crystal & case & method & average tantalum–carbon bond length [angstrom] & min. intermol. C-H dist. [angstrom] & shortest intermolecular hydrogen–hydrogen contact distance [angstrom] & shortest intermolecular carbon–carbon contact distance [angstrom] \\
\hline
solid Ta(C7H7)(C5H4Me) (C7H7 has SMILES C1=CC=C[CH-]C=C1) & molecular crystal, space group P21/c, 4 formula units per primitive cell & rev-vdW-DF2 & 2.341 & 2.56 & 2.17 & 3.54 \\